Simulation summary

Calculations on D022 MoAl3 with optB88-vdW yield a DOS within ~0.2 eV of EF of 0.820 states/eV per atom and a mean Fermi speed of 2.875 10⁵ m/s.